DFT results

4H-SiC, interstitial hydrogen neighboring a substitutional magnesium impurity at the silicon site, 4H polytype, charge -1, Cs symmetry, atom: the defect's H, with 1 C and 1 Mg as neighbours by r²SCAN → valence angle ∠(C–H–Mg) 128 deg